{"compound": "TiMnIrZn", "space_group": "F-43m", "system": "(110) surface, 6.3 Å film", "method": "r²SCAN", "remark": "doubtful", "average distance from each atom to its closest neighbor [angstrom]": 2.539, "slab thickness between the outermost nuclei [angstrom]": 4.607, "min. internuclear distance [angstrom]": 2.450}